Calculated properties

ordered K1.5Na0.5PO3F (P-3m1), neutral V_K center (6-fold site), periodic cell with 28 atoms
functional: r2SCAN
mean outward shift of the defect site's first shell of neighbours: 0.139 Å
largest shift of a host atom: 0.168 Å

Cd2S6SeZn5 (R3m), neutral V_Zn center (site 2 of 5), periodic cell with 42 atoms
functional: r2SCAN
mean outward shift of the defect site's first shell of neighbours: 0.001 Å
largest shift of a host atom: 0.228 Å

In4Pd2Sc3 (P-6), neutral Sc_Pd center (next to 3 In and 6 Sc), periodic cell with 27 atoms
functional: r2SCAN
mean outward shift of the defect site's first shell of neighbours: 0.121 Å
largest shift of a host atom: 0.315 Å

Al5CoHf (P4/mmm), neutral V_Co center, periodic cell with 28 atoms
functional: r2SCAN
mean outward shift of the defect site's first shell of neighbours: -0.019 Å
largest shift of a host atom: 0.032 Å

AlFeHfPd (I-4m2), neutral V_Pd center, periodic cell with 32 atoms
functional: PBEsol
mean outward shift of the defect site's first shell of neighbours: -0.132 Å
largest shift of a host atom: 0.294 Å

Ta3Nb2Au (P4/mmm), neutral Nb-on-Au antisite, 24-atom cell
functional: r2SCAN
mean outward shift of the defect site's first shell of neighbours: -0.011 Å
largest shift of a host atom: 0.047 Å

AlLa3O (Pm-3m), neutral Al_La center, periodic cell with 40 atoms
functional: r2SCAN
mean outward shift of the defect site's first shell of neighbours: -0.027 Å
largest shift of a host atom: 0.407 Å

NiTa2V3 (R-3m), neutral v_V center, periodic cell with 24 atoms
functional: r2SCAN
mean outward shift of the defect site's first shell of neighbours: -0.104 Å
largest shift of a host atom: 0.156 Å

Ba3O9PbTi2 (P-3m1), neutral V_O center (next to 1 Pb and 1 Ti), periodic cell with 30 atoms
functional: HSE06
mean outward shift of the defect site's first shell of neighbours: -0.032 Å
largest shift of a host atom: 0.410 Å

Li2MnS4Sc (P2/m), neutral Li_Mn center, periodic cell with 32 atoms
functional: r2SCAN
mean outward shift of the defect site's first shell of neighbours: 0.167 Å
largest shift of a host atom: 0.241 Å

Ba2HN (R3m), neutral V_Ba center (site 1 of 2), periodic cell with 28 atoms
functional: r2SCAN
mean outward shift of the defect site's first shell of neighbours: 0.303 Å
largest shift of a host atom: 0.315 Å

BCa3Ir2 (C2/c), neutral V_Ca center (3-fold site), periodic cell with 24 atoms
functional: r2SCAN
mean outward shift of the defect site's first shell of neighbours: 0.279 Å
largest shift of a host atom: 1.050 Å

HfCuGaAl (Pmmm), neutral Cu-on-Al antisite, 32-atom cell
functional: r2SCAN
mean outward shift of the defect site's first shell of neighbours: -0.041 Å
largest shift of a host atom: 0.130 Å

BiLaTe (Pnma), neutral V_Bi center, periodic cell with 24 atoms
functional: r2SCAN
mean outward shift of the defect site's first shell of neighbours: -0.094 Å
largest shift of a host atom: 0.269 Å

ordered MnGa0.25Al0.75 (Pmmm), neutral Al_Mn center (next to 6 Al, 2 Ga and 4 Mn), periodic cell with 32 atoms
functional: r2SCAN
mean outward shift of the defect site's first shell of neighbours: 0.021 Å
largest shift of a host atom: 0.067 Å

pseudo-hollandite Cr5S8Tl, neutral V_S center (site 3 of 4), periodic cell with 28 atoms
functional: r2SCAN
remark: not the ground state
mean outward shift of the defect site's first shell of neighbours: 0.128 Å
largest shift of a host atom: 0.367 Å

AuCu5Zn2 (Pbam), neutral V_Zn center, periodic cell with 32 atoms
functional: r2SCAN
mean outward shift of the defect site's first shell of neighbours: -0.037 Å
largest shift of a host atom: 0.108 Å

NbPd6Cu (P4/mmm), neutral Cu-on-Nb antisite, 32-atom cell
functional: r2SCAN
mean outward shift of the defect site's first shell of neighbours: 0.002 Å
largest shift of a host atom: 0.013 Å

YZn2Al2 (I4/mmm), neutral Al vacancy, 25-atom cell
functional: r2SCAN
mean outward shift of the defect site's first shell of neighbours: -0.077 Å
largest shift of a host atom: 0.207 Å

ordered Hf0.5Zr1.5TaN3 (Cm), neutral V_Zr center (site 1 of 3), periodic cell with 36 atoms
functional: r2SCAN
mean outward shift of the defect site's first shell of neighbours: 0.064 Å
largest shift of a host atom: 0.085 Å

Ta2MoVS8 (Pmm2), neutral S-on-Ta antisite (site 1 of 2), 24-atom cell
functional: r2SCAN+D3(BJ)
mean outward shift of the defect site's first shell of neighbours: 0.045 Å
largest shift of a host atom: 0.108 Å

AlCr4W (F-43m), neutral W_Cr center, periodic cell with 24 atoms
functional: r2SCAN
mean outward shift of the defect site's first shell of neighbours: 0.060 Å
largest shift of a host atom: 0.063 Å

AsCaN (P2_1/m), neutral V_As center, periodic cell with 48 atoms
functional: r2SCAN
mean outward shift of the defect site's first shell of neighbours: 0.201 Å
largest shift of a host atom: 0.204 Å

LaNiCu11 (P-1), neutral Ni-on-Cu antisite (next to 8 Cu and 2 Ni), 26-atom cell
functional: r2SCAN
mean outward shift of the defect site's first shell of neighbours: -0.020 Å
largest shift of a host atom: 0.048 Å

BaCu2Rh (R3m), neutral V_Rh center, periodic cell with 32 atoms
functional: r2SCAN
mean outward shift of the defect site's first shell of neighbours: 0.002 Å
largest shift of a host atom: 0.268 Å

C5MoNbW3 (P3m1), neutral V_Mo center, periodic cell with 40 atoms
functional: r2SCAN
mean outward shift of the defect site's first shell of neighbours: 0.114 Å
largest shift of a host atom: 0.146 Å

SSn3Zr5 (P6_3/mcm), neutral Zr_Sn center, periodic cell with 36 atoms
functional: r2SCAN
mean outward shift of the defect site's first shell of neighbours: -0.012 Å
largest shift of a host atom: 0.136 Å

ordered GeS0.4Se0.2Te0.4 (P1), neutral Ge_Se center, periodic cell with 50 atoms
functional: PBEsol
remark: doubtful: the result may have an error that comes from the set-up or the analysis
mean outward shift of the defect site's first shell of neighbours: -0.033 Å

AsPSe2Y4 (P2/m), neutral V_P center, periodic cell with 32 atoms
functional: r2SCAN
mean outward shift of the defect site's first shell of neighbours: 0.084 Å
largest shift of a host atom: 0.093 Å

Cd5ZnS6 (R3), neutral S vacancy (site 1 of 4), 24-atom cell
functional: r2SCAN
mean outward shift of the defect site's first shell of neighbours: -0.440 Å
largest shift of a host atom: 0.627 Å

MnPd12Sb3 (P4/mmm), neutral V_Pd center (site 2 of 5), periodic cell with 32 atoms
functional: PBEsol
mean outward shift of the defect site's first shell of neighbours: -0.038 Å
largest shift of a host atom: 0.070 Å

Al3GaIn2Sb6 (P1), neutral V_In center, periodic cell with 36 atoms
functional: r2SCAN
mean outward shift of the defect site's first shell of neighbours: -0.348 Å
largest shift of a host atom: 0.456 Å